First-principles data

Sc4Cu5Ag (space group Amm2) | r2SCAN | ρ$_{calc}$ 6.156 g/cm3 | mean NN distance 2.735 angstrom | a-axis lattice constant 4.657 angstrom | b 4.658 angstrom | unit cell dimension c 15.06 angstrom | average nearest-neighbor distance around Ag (CN = 14) 2.933 angstrom
Ga6AlInAs7Sb (space group Cm) | HSE06 | ρ$_{calc}$ 5.163 g/cm3 | mean NN distance 2.483 angstrom | a-axis lattice constant 13.43 angstrom | b 8.171 angstrom | unit cell dimension c 7.072 angstrom | interaxial angle β in the conventional cell 90.03 °
ordered Sr$_{0.5}$Ca$_{0.5}$InAlTe$_{2.5}$Se$_{1.5}$ (space group No. 1) | HSE06 | ρ$_{calc}$ 4.727 g/cm3 | mean NN distance 2.634 angstrom | a-axis lattice constant 6.844 angstrom | b 8.039 angstrom | unit cell dimension c 8.212 angstrom | average nearest-neighbor distance around Te (CN = 2) 2.714 angstrom
SnPb$_{3}$Se$_{2}$Te$_{2}$ (space group No. 42) | r2SCAN | ρ$_{calc}$ 7.366 g/cm3 | mean NN distance 3.007 angstrom | a-axis lattice constant 8.944 angstrom | b 12.65 angstrom | unit cell dimension c 9.196 angstrom | average nearest-neighbor distance around Pb (CN = 6) 3.202 angstrom
CaLa$_{2}$Au$_{6}$ (space group No. 191) | r2SCAN | ρ$_{calc}$ 11.58 g/cm3 | mean NN distance 2.914 angstrom | a-axis lattice constant 8.204 angstrom | unit cell dimension c 3.689 angstrom | average nearest-neighbor distance around Au (CN = 3) 2.735 angstrom
ScIn$_{3}$Si$_{4}$O$_{14}$ (space group No. 166) | r2SCAN | ρ$_{calc}$ 5.782 g/cm3 | mean NN distance 1.856 angstrom | a-axis lattice constant 6.610 angstrom | unit cell dimension c 16.52 angstrom | average nearest-neighbor distance around In (CN = 2) 2.043 angstrom | average nearest-neighbor distance around Sc (CN = 2) 2.024 angstrom
Sc6Ru5 (space group Immm) | r2SCAN | ρ$_{calc}$ 6.613 g/cm3 | mean NN distance 2.719 angstrom | a-axis lattice constant 4.528 angstrom | b 6.394 angstrom | unit cell dimension c 13.44 angstrom | average nearest-neighbor distance around Ru (CN = 8) 2.759 angstrom
TaTi$_{3}$Si$_{4}$ (space group No. 36) | r2SCAN | ρ$_{calc}$ 6.122 g/cm3 | mean NN distance 2.477 angstrom | a-axis lattice constant 7.321 angstrom | b 9.989 angstrom | unit cell dimension c 6.481 angstrom | average nearest-neighbor distance around Ti (CN = 7) 2.620 angstrom